Calculations on an O atom (bonded to 1 In, 1 Ga and 1 Zn at 1.83 to 2.06 Å) in non-crystalline InGaZnO4 (quenched structure 5, no defects) with HSE06 on r2SCAN geometries (remark: such values missed their lab check; a learned potential made the glass; the sign means little, as η is near 1) yield a ¹⁷O quadrupolar coupling constant C_Q of -4.80 MHz.